First-principles data

We ran DFT (PBEsol) on P21/c Hf₀.₅Zr₀.₅O₂ with 9.38% of the cations replaced by Ge (stress-free, one quasi-random Zr15Hf14Ge3O64 cell) (remark: not checked against measurements) and found that its mean optical permittivity is 5.08. When monoclinic (P21/c) HfO2 with Ta on 3.12% of the cation sites and N on 1.56% of the anion sites (stress-free, one quasi-random Hf31TaO63N cell) is calculated with DFT (PBEsol) (remark: not checked against measurements), the mean optical permittivity is 5.05. When charge-compensated La-doped tetragonal HfO₂ (P42/nmc) with La on 6.25% of cation sites and vacancies on 1.56% of O sites (clamped to the polar phase's (111) plane at +2% biaxial strain, in its own lowest orientation, one quasi-random Hf30La2O63 cell) is calculated with DFT (PBEsol) (remark: not checked against measurements; the tetragonal cell is distorted, and is tetragonal only on average), the mean optical permittivity is 5.07. When HfO₂ with the monoclinic P21/c structure, Dy acceptors on 6.25% of the cation sublattice, O-site vacancies (1.56%) providing charge compensation (stress-free, one quasi-random Hf30Dy2O63 cell) is calculated with HSE06 hybrid DFT (remark: not checked against measurements), the mean optical permittivity is 4.20. When the tetragonal polymorph of Hf₀.₅Zr₀.₅O₂ (P42/nmc) with silicon replacing 6.25% of the host cations (clamped to the polar phase's (001) plane at 0% biaxial strain, in its own lowest orientation, one quasi-random Hf15Zr15Si2O64 cell) is calculated with r2SCAN+rVV10 (remark: not checked against measurements; the tetragonal cell is distorted, and is tetragonal only on average), the mean optical permittivity is 4.76. When Hf₀.₅Zr₀.₅O₂ with the monoclinic P21/c structure, In acceptors on 18.8% of the cation sublattice, O-site vacancies (4.69%) providing charge compensation (stress-free, one quasi-random Hf13Zr13In6O61 cell) is calculated with HSE06 hybrid DFT (remark: not checked against measurements), the mean optical permittivity is 4.24. When polar orthorhombic (Pca21) HfO₂ with Be on 6.25% of the cation sites and compensating vacancies on 3.12% of the O sites (stress-free, one quasi-random Hf30Be2O62 cell) is calculated with r2SCAN meta-GGA (remark: not checked against measurements), the mean optical permittivity is 4.55. We ran r2SCAN meta-GGA on tetragonal (P42/nmc) Hf₀.₅Zr₀.₅O₂ co-doped with Ga on 6.25% and Sc on 6.25% of the cation sites, with compensating vacancies on 3.12% of the O sites (stress-free, one quasi-random Hf14Zr14Ga2Sc2O62 cell) (remark: not checked against measurements) and found that its mean optical permittivity is 4.83. We ran r2SCAN+rVV10 on polar orthorhombic (Pca21) Hf₀.₇₅Zr₀.₂₅O₂ with Al on 12.5% of the cation sites and compensating vacancies on 3.12% of the O sites (stress-free, one quasi-random Hf21Zr7Al4O62 cell) (remark: not checked against measurements) and found that its mean optical permittivity is 4.57. We ran r2SCAN meta-GGA on charge-compensated Sc-doped tetragonal HfO₂ (P42/nmc) with Sc on 6.25% of cation sites and vacancies on 1.56% of O sites (clamped to the polar phase's (111) plane at +1% biaxial strain, in its own lowest orientation, one quasi-random Hf30Sc2O63 cell) (remark: not checked against measurements; the tetragonal cell is distorted, and is tetragonal only on average) and found that its mean optical permittivity is 4.66. We ran DFT (PBEsol) on charge-compensated Gd-doped tetragonal Hf₀.₂₅Zr₀.₇₅O₂ (P42/nmc) with Gd on 12.5% of cation sites and vacancies on 3.12% of O sites (stress-free, one quasi-random Zr21Hf7Gd4O62 cell) (remark: not checked against measurements; the tetragonal cell is distorted, and is tetragonal only on average) and found that its mean optical permittivity is 5.32. We ran DFT (PBEsol) on Pca2₁ HfO₂ with 12.5% Ta on cation sites and 6.25% N on anion sites (stress-free, one quasi-random Hf28Ta4O60N4 cell) (remark: not checked against measurements) and found that its mean optical permittivity is 5.53. When tetragonal (P42/nmc) HfO₂ co-doped with La on 3.12% and Al on 3.12% of the cation sites, with compensating vacancies on 1.56% of the O sites (stress-free, one quasi-random Hf30LaAlO63 cell) is calculated with r2SCAN+rVV10 (remark: not checked against measurements; the tetragonal cell is distorted, and is tetragonal only on average), the mean optical permittivity is 4.72. We ran r2SCAN meta-GGA on polar orthorhombic (Pca21) HfO₂ with Ni on 9.38% of the cation sites and compensating vacancies on 4.69% of the O sites (stress-free, one quasi-random Hf29Ni3O61 cell) (remark: not checked against measurements) and found that its mean optical permittivity is 4.68. When charge-compensated Ca-doped tetragonal ZrO₂ (P42/nmc) with Ca on 6.25% of cation sites and vacancies on 3.12% of O sites (clamped to the polar phase's (111) plane at -2% biaxial strain, in its own lowest orientation, one quasi-random Zr30Ca2O62 cell) is calculated with DFT (PBEsol) (remark: not checked against measurements; the tetragonal cell is distorted, and is tetragonal only on average), the mean optical permittivity is 5.41. When ZrO₂:Nb,N (P21/c monoclinic) with 6.25% cation-site Nb and 3.12% anion-site N (stress-free, one quasi-random Zr30Nb2O62N2 cell) is calculated with HSE06 hybrid DFT (remark: not checked against measurements), the mean optical permittivity is 4.69. When Mg/W co-doped tetragonal ZrO₂ (P42/nmc) with 3.12% Mg and 3.12% W on the cation sites (stress-free, one quasi-random Zr30MgWO64 cell) is calculated with DFT (PBEsol) (remark: not checked against measurements), the mean optical permittivity is 5.54. We ran r2SCAN meta-GGA on tetragonal (P42/nmc) HfO2 with La on 12.5% of the cation sites and compensating vacancies on 3.12% of the O sites, with the dopants clustered on neighbouring sites (stress-free, Hf28La4O62 cell) (remark: not checked against measurements; the tetragonal cell is distorted, and is tetragonal only on average) and found that its mean optical permittivity is 4.63. We ran r2SCAN+rVV10 on polar orthorhombic (Pca21) Hf₀.₅Zr₀.₅O₂ with Cd on 6.25% of the cation sites and compensating vacancies on 3.12% of the O sites (stress-free, one quasi-random Hf15Zr15Cd2O62 cell) (remark: not checked against measurements) and found that its mean optical permittivity is 4.84. When polar orthorhombic (Pca21) ZrO2 with Y on 12.5% of the cation sites and compensating vacancies on 3.12% of the O sites ((111) film at +2% biaxial strain, one quasi-random Zr28Y4O62 cell) is calculated with DFT (PBEsol) (remark: not checked against measurements; the polar phase is strongly distorted; a more distorted form of the stress-free polar phase is lower), the mean optical permittivity is 5.28. We ran DFT-LDA on polar orthorhombic (Pca21) Hf₀.₅Zr₀.₅O₂ with Be on 9.38% of the cation sites and compensating vacancies on 4.69% of the O sites (stress-free, one quasi-random Zr15Hf14Be3O61 cell) (remark: not checked against measurements) and found that its mean optical permittivity is 5.08. We ran DFT (PBEsol) on tetragonal (P42/nmc) Hf₀.₅Zr₀.₅O₂ doped with Sn on 6.25% of the cation sites, plus uncompensated vacancies on 3.12% of the O sites (stress-free, one quasi-random Hf15Zr15Sn2O62 cell) (remark: not checked against measurements) and found that its mean optical permittivity is 5.55. We ran r2SCAN+rVV10 on ZrO₂ with the monoclinic P21/c structure, Cr acceptors on 12.5% of the cation sublattice, O-site vacancies (3.12%) providing charge compensation (stress-free, one quasi-random Zr28Cr4O62 cell) (remark: not checked against measurements) and found that its mean optical permittivity is 4.98. We ran r2SCAN+rVV10 on charge-compensated Gd-doped tetragonal Hf₀.₅Zr₀.₅O₂ (P42/nmc) with Gd on 12.5% of cation sites and vacancies on 3.12% of O sites (clamped to the polar phase's (111) plane at +2% biaxial strain, in its own lowest orientation, one quasi-random Hf14Zr14Gd4O62 cell) (remark: not checked against measurements; the tetragonal cell is distorted, and is tetragonal only on average) and found that its mean optical permittivity is 4.78.